Simulation summary

With r2SCAN meta-GGA, we obtain for wurtzite copper(I) chloride(10-10) (film 6.6 angstroms in thickness) (remark: doubtful: the cells may differ in a second way, such as a distortion that only some of them made, so their differences needn't come from the stated change) a mean distance to the closest neighbouring atom of 2.246 angstrom, a film thickness t from the outermost nuclear positions of 3.811 angstrom and a shortest interatomic distance d_min of 2.200 angstrom.
With DFT (PBEsol), we obtain for Al3Ga2P4As(010) (Cm) (film 3.9 angstroms in thickness) a mean distance to the closest neighbouring atom of 2.304 angstrom, a film thickness t from the outermost nuclear positions of 2.821 angstrom and a shortest interatomic distance d_min of 2.283 angstrom.
With DFT (PBE), we obtain for gallium nitride(10-10) (film 11.2 angstroms in thickness) a mean distance to the closest neighbouring atom of 1.911 angstrom, a film thickness t from the outermost nuclear positions of 9.269 angstrom and a shortest interatomic distance d_min of 1.829 angstrom.
With DFT (PBE), we obtain for the (100) surface of TiAu3 (I4/mmm) (6.4 Å film) a mean distance to the closest neighbouring atom of 2.792 angstrom, a film thickness t from the outermost nuclear positions of 4.423 angstrom and a shortest interatomic distance d_min of 2.730 angstrom.
With DFT (PBEsol), we obtain for Ga3P2As(11-20) (P3m1) (film 5.8 angstroms in thickness) a mean distance to the closest neighbouring atom of 2.355 angstrom, a film thickness t from the outermost nuclear positions of 4.530 angstrom and a shortest interatomic distance d_min of 2.319 angstrom.
With DFT (PBEsol), we obtain for a (110) film of HfRu (about 11 Å thick, with Nb for the outermost Hf) a mean distance to the closest neighbouring atom of 2.688 angstrom, a thickness d from the bottommost to the topmost atom of 8.998 angstrom and a substituent–host NN distance in the slab of 2.713 angstrom.
With DFT (PBEsol), we obtain for GaTaAs(001) (C2) (film 11.3 angstroms in thickness) a mean distance to the closest neighbouring atom of 2.574 angstrom, a film thickness t from the outermost nuclear positions of 9.681 angstrom and a shortest interatomic distance d_min of 2.531 angstrom.
With DFT (PBEsol), we obtain for ordered Hf0.5Ti0.5O2(100) (P-421m) (film 9.4 angstroms in thickness) a mean distance to the closest neighbouring atom of 1.888 angstrom, a film thickness t from the outermost nuclear positions of 9.109 angstrom and a shortest interatomic distance d_min of 1.805 angstrom.
Calculations on HgCd3S2Se2(010) (Cm) (film 4.3 angstroms in thickness) with DFT (PBE) yield a mean distance to the closest neighbouring atom of 2.520 angstrom, a film thickness t from the outermost nuclear positions of 2.918 angstrom and a shortest interatomic distance d_min of 2.477 angstrom.
Calculations on gallium(010) (Cmce) (film 3.9 angstroms in thickness) with DFT (PBE) yield a mean distance to the closest neighbouring atom of 2.700 angstrom, a film thickness t from the outermost nuclear positions of 1.412 angstrom and a shortest interatomic distance d_min of 2.700 angstrom.
With DFT (PBE), we obtain for Pb3C2Ge(11-20) (P3m1) (film 6.0 angstroms in thickness) a mean distance to the closest neighbouring atom of 2.193 angstrom, a film thickness t from the outermost nuclear positions of 5.442 angstrom and a shortest interatomic distance d_min of 1.283 angstrom.
With r2SCAN meta-GGA, we obtain for monoclinic lithium sulfate(001) (film 7.9 angstroms in thickness) a mean distance to the closest neighbouring atom of 1.595 angstrom, a film thickness t from the outermost nuclear positions of 7.170 angstrom and a shortest interatomic distance d_min of 1.460 angstrom.
With DFT (PBEsol), we obtain for B2 MnNi(110) (Pm-3m) (film 6.1 angstroms in thickness) a mean distance to the closest neighbouring atom of 2.432 angstrom, a film thickness t from the outermost nuclear positions of 4.139 angstrom and a shortest interatomic distance d_min of 2.375 angstrom.
With DFT (PBEsol), we obtain for CoAl2Ru(110) (Fm-3m) (film 8.2 angstroms in thickness) a mean distance to the closest neighbouring atom of 2.486 angstrom, a film thickness t from the outermost nuclear positions of 6.224 angstrom and a shortest interatomic distance d_min of 2.452 angstrom.
Calculations on the (11-20) surface of In3TeSeS (P3m1) (6.2 Å film) with DFT (PBEsol) yield a mean distance to the closest neighbouring atom of 2.720 angstrom, a film thickness t from the outermost nuclear positions of 4.611 angstrom and a shortest interatomic distance d_min of 2.610 angstrom.
With DFT (PBE), we obtain for the (11-20) surface of GaAlN2 (R3m) (7.9 Å film) a mean distance to the closest neighbouring atom of 1.870 angstrom, a film thickness t from the outermost nuclear positions of 6.477 angstrom and a shortest interatomic distance d_min of 1.801 angstrom.
Calculations on an atomically thin sheet of ordered SnTe1.5Se0.5 with DFT (PBEsol) yield a mean distance to the closest neighbouring atom of 2.837 angstrom, a thickness d from the bottommost to the topmost atom of 3.775 angstrom, a cell parameter a of 3.921 angstrom, a lattice constant b of 13.94 angstrom and a mean separation ⟨d⟩ between tellurium and its 3 closest neighbors of 2.922 angstrom.
With r2SCAN meta-GGA, we obtain for a sheet of TaMoS4 a mean distance to the closest neighbouring atom of 2.429 angstrom, a thickness d from the bottommost to the topmost atom of 3.103 angstrom, a cell parameter a of 3.275 angstrom, a lattice constant b of 5.683 angstrom and a mean separation ⟨d⟩ between sulfur and its 3 closest neighbors of 2.439 angstrom.
Calculations on ordered GaAs0.2Sb0.8(100) (Imm2) (film 6.5 angstroms in thickness) with DFT (PBE) yield a mean distance to the closest neighbouring atom of 2.609 angstrom, a film thickness t from the outermost nuclear positions of 4.957 angstrom and a shortest interatomic distance d_min of 2.477 angstrom.
With r2SCAN+D3(BJ), we obtain for an atomically thin sheet of BiSbSe2Te (R3m) (N = 2 layers) a mean distance to the closest neighbouring atom of 2.898 angstrom, a thickness d from the bottommost to the topmost atom of 17.11 angstrom and an average layer-to-layer distance of 9.918 angstrom.
With rev-vdW-DF2, we obtain for an atomically thin sheet of 1T-chromium ditelluride (N = 5 layers) a mean distance to the closest neighbouring atom of 2.684 angstrom, a thickness d from the bottommost to the topmost atom of 27.59 angstrom and an average layer-to-layer distance of 6.104 angstrom.
Calculations on the (11-20) surface of Si2CGe (R3m) (8.4 Å film) with DFT (PBEsol) yield a mean distance to the closest neighbouring atom of 2.014 angstrom, a film thickness t from the outermost nuclear positions of 8.304 angstrom and a shortest interatomic distance d_min of 1.827 angstrom.
Calculations on calcium copper oxychloride(100) (I4/mmm) (film 3.8 angstroms in thickness) with DFT (PBEsol) yield a mean distance to the closest neighbouring atom of 2.252 angstrom, a film thickness t from the outermost nuclear positions of 3.683 angstrom and a shortest interatomic distance d_min of 1.910 angstrom.
Calculations on Ni2PrB2C(100) (I4/mmm) (film 3.6 angstroms in thickness) with DFT (PBEsol) yield a mean distance to the closest neighbouring atom of 1.803 angstrom, a film thickness t from the outermost nuclear positions of 1.853 angstrom and a shortest interatomic distance d_min of 1.467 angstrom.
With DFT (PBEsol), we obtain for a (100) film of Mg4ZnO5 (about 9 Å thick ({211} on the underlying cubic axes), with Cd for the outermost Mg) a mean distance to the closest neighbouring atom of 2.049 angstrom, a thickness d from the bottommost to the topmost atom of 8.095 angstrom and a substituent–host NN distance in the slab of 2.183 angstrom.
Calculations on CuNiSi(110) (F-43m) (film 5.7 angstroms in thickness) with DFT (PBEsol) yield a mean distance to the closest neighbouring atom of 2.285 angstrom, a film thickness t from the outermost nuclear positions of 3.910 angstrom and a shortest interatomic distance d_min of 2.264 angstrom.
Calculations on a (11-20) thin film of titanium monosulfide (≈11 Å thick, S → Se substitution at the outermost S sites) with DFT (PBEsol) yield a mean distance to the closest neighbouring atom of 2.441 angstrom, a thickness d from the bottommost to the topmost atom of 10.31 angstrom and a substituent–host NN distance in the slab of 2.530 angstrom.
With DFT (PBEsol), we obtain for C40 vanadium disilicide(0001) (film 12.6 angstroms in thickness) a mean distance to the closest neighbouring atom of 2.475 angstrom, a film thickness t from the outermost nuclear positions of 10.68 angstrom and a shortest interatomic distance d_min of 2.429 angstrom.
Calculations on ordered Zr0.5Ti0.5Si2(010) (Amm2) (film 7.2 angstroms in thickness) with DFT (PBE) yield a mean distance to the closest neighbouring atom of 2.501 angstrom, a film thickness t from the outermost nuclear positions of 6.012 angstrom and a shortest interatomic distance d_min of 2.372 angstrom.
Calculations on an atomically thin sheet of Pt2Sn2S7Se (Cm) (1L) with r2SCAN+D3(BJ) yield a mean distance to the closest neighbouring atom of 2.451 angstrom, a thickness d from the bottommost to the topmost atom of 2.975 angstrom, a cell parameter a of 3.615 angstrom and a lattice constant b of 12.44 angstrom.
Calculations on an atomically thin sheet of tin monoxide (Pmn21) (N = 4 layers) with PBE+D3(BJ) yield a mean distance to the closest neighbouring atom of 2.142 angstrom, a thickness d from the bottommost to the topmost atom of 19.73 angstrom and an average layer-to-layer distance of 5.689 angstrom.
Calculations on the (010) surface of C54 TiGe2 (Fddd) (4.3 Å film) with DFT (PBEsol) yield a mean distance to the closest neighbouring atom of 2.605 angstrom, a film thickness t from the outermost nuclear positions of 3.402 angstrom and a shortest interatomic distance d_min of 2.597 angstrom.